Calculated properties

Within r2SCAN, a sheet of BSb is found to have a CBM depth below vacuum of 4.21 eV.

A 2D form of SnGeSb₄Te₈ was studied in HSE06@PBE (remark: doubtful), where its CBM depth below vacuum equals 4.72 eV.

A 2D form of SnHfS₄ was studied in optB88-vdW, where its CBM depth below vacuum equals 6.60 eV.

Within r2SCAN, a sheet of HfSTe (+1.5% biaxial strain in its plane) (remark: doubtful) is found to have a CBM depth below vacuum of 5.26 eV.